First-principles data

vanadium interstitial in amorphous Si3N4, charge state +2, averaged over the lowest-energy site in each cell / DFT-r2SCAN (remark: this method missed its lab check; a learned potential made the glass; the guest binds to a flaw of the glass in some cells) / NN distance around V: 2.03 Å